Calculated properties

| compound | system | theory | remark | ZPE correction to the forward barrier (H) [eV] | zero-point energy correction to the forward activation energy, with deuterium [eV] | ΔE_ZPE,rev (H) [eV] | zero-point energy correction to the reverse barrier for deuterium [eV] | reaction-energy shift from zero-point motion for ¹H [eV] | reaction-energy shift from zero-point motion for ²H [eV] |
|---|---|---|---|---|---|---|---|---|---|
| •Si≡(Ge,O,Si) dangling bond near the interface of the HfO2/SiO2/Si0.75Ge0.25(001) stack with the Si0.75Ge0.25 strained to Si | 0.6 Å into the Si0.75Ge0.25 from interface 1, the upper (001) face of Si0.75Ge0.25 against SiO2, total charge +1, reaction: Si-H + H on an anion → bare Si + H2 | r²SCAN | one path at one site in one model; the reactants have a lower arrangement; only H's modes are counted, with one too many at the saddle; the same calculation in HSE06 missed its lab check | -0.101 | -0.071 | 0.058 | 0.041 | -0.159 | -0.113 |
| Si•(Si₂O) dangling bond near the SiO2/Si0.75Ge0.25(001) interface with the Si0.75Ge0.25 held to the Si in-plane lattice | 0.7 Å into the Si0.75Ge0.25 from interface 2, total charge 0, reaction: Si-H + H′2 → Si-H′ + HH′ | r²SCAN | one path at one site in one model; the products have a lower arrangement; only H's modes are counted; the same calculation in HSE06 missed its lab check | -0.073 | -0.052 | -0.054 | -0.039 | -0.019 | -0.013 |
| an O vacancy near the interface of GeO2 on Ge(001) | 0.6 Å into the amorphous GeO2 from interface 1, total charge 0, reaction: Ge-Ge + H2O → Ge-OH + H-Ge | r²SCAN | one path at one site in one model; an end point may not be fully relaxed; may include a change elsewhere in the stack; the path dips below its start; only H's modes are counted, with one too many at the saddle; not checked against measurements | -0.025 | -0.018 | 0.086 | 0.061 | -0.111 | -0.079 |
| near-interface regular oxygen atom, a-HfO2 on a-InGaZn4O7 | 0.2 Å into the amorphous HfO2 from interface 1, total charge +1, reaction: O-H → H on another O, sought towards the channel's middle | r²SCAN | one path at one site in one model; only H's modes are counted; not checked against measurements | -0.140 | -0.099 | -0.148 | -0.105 | 0.008 | 0.006 |
| V_O near the SiO2/4H-SiC interface, polar (0001) and (000-1) faces | 3.5 Å into the amorphous SiO2 from interface 1, the Si face, (0001), of 4H-SiC against SiO2, total charge 0, reaction: Si-Si + H2 → Si-H + H-Si | r²SCAN | one path at one site in one model; only H's modes are counted; not checked against measurements | 0.035 | 0.024 | -0.106 | -0.075 | 0.141 | 0.099 |
| an O vacancy near the interface of amorphous HfO2 on amorphous In2O3 | 1.6 Å into the amorphous In2O3 from interface 2, total charge +1, reaction: H in the O vacancy → the vacancy + H on a nearby anion | r²SCAN | one path at one site in one model; may include a change elsewhere in the stack; the products have a lower arrangement; only H's modes are counted; not checked against measurements | -0.038 | -0.027 | -0.180 | -0.127 | 0.142 | 0.100 |
| a regular O atom near the interface of amorphous SiO2 on β-Ga2O3(-201) | 5.8 Å into the amorphous SiO2 from interface 2, total charge +1, reaction: among the atoms of O-H, a step that breaks O-H and forms O-H | r²SCAN | one path at one site in one model; a more direct path may be much lower; only H's modes are counted; not checked against measurements | -0.116 | -0.082 | -0.127 | -0.090 | 0.011 | 0.008 |
| Si4O5N2 layer on Si(001) | Si dangling bond (backed by three Si, a centre of the Pb family) near the interface, 0.9 Å into the Si from interface 1, total charge 0, reaction: Si-H + H′2 → Si-H′ + HH′ | r²SCAN | one path at one site in one model; only H's modes are counted; the same calculation in HSE06 missed its lab check | -0.119 | -0.084 | -0.109 | -0.077 | -0.010 | -0.007 |
| Si dangling bond (three Si back bonds) near the interface of HfO2/SiO2/Si(001) | 0.6 Å into the Si from interface 4, the lower (001) face of Si against SiO2, total charge 0, reaction: Si-F + H2O → Si-OH + HF | r²SCAN | one path at one site in one model; only H's modes are counted, with one too many at the saddle; not checked against measurements | -0.050 | -0.036 | -0.024 | -0.017 | -0.026 | -0.018 |
| O vacancy near the interface of monoclinic HfO2 with its (001) face on amorphous SiO2 | 1.5 Å into the monoclinic HfO2 from interface 1, total charge 0, reaction: the O vacancy + H2 → 2 H on its cations | r²SCAN | one path at one site in one model; the H2 is bound to the site; the start was held apart, and is no minimum; a doubtful saddle; no saddle lies above both ends; only H's modes are counted; not checked against measurements | 0.000 | 0.000 | 0.048 | 0.034 | -0.048 | -0.034 |
| O vacancy near the amorphous Al2O3/amorphous In3GaZn2O8 interface | 6.6 Å into the amorphous In3GaZn2O8 from interface 2, total charge 0, reaction: the O vacancy + H2 → 2 H on its cations | r²SCAN | one path at one site in one model; the H2 is bound to the site; an end point may not be fully relaxed; more than one step, with one saddle converged; the path dips below its start; the start differs between HSE06 and r2SCAN; only H's modes are counted; not checked against measurements | -0.133 | -0.094 | -0.082 | -0.058 | -0.051 | -0.036 |
| an N dangling bond (backed by two Si and one Ga) near the interface of Si3N4 on the polar faces of GaN | 1.3 Å into the amorphous Si3N4 from interface 1, the Ga face, (0001), of GaN against Si3N4, total charge 0, reaction: N• + H2 → N-H + H | r²SCAN | one path at one site in one model; the start was held apart, and is no minimum; the H2 is bound to the site; the released atom ends up bonded, not free; a doubtful saddle; no saddle lies above both ends; only H's modes are counted; not checked against measurements | 0.000 | 0.000 | -0.114 | -0.081 | 0.114 | 0.081 |